First-principles data

Formula, Symmetry, System, Method, Calculated band-gap energy [eV]
Au4CuGa, -, "(010) film, about 11 Å thick ({001} on the underlying tetragonal axes), with Ag for the outermost Au", HSE06, 0.00
Ru4PdSi5, P4/mmm, "(110) surface, 6.2 Å film", PBEsol, 0.00
OsO2Cl2, Fmmm, -, r²SCAN+D3(BJ), 0.00
ScRhPtSn, "I-4m2, No. 119", -, LDA, 0.00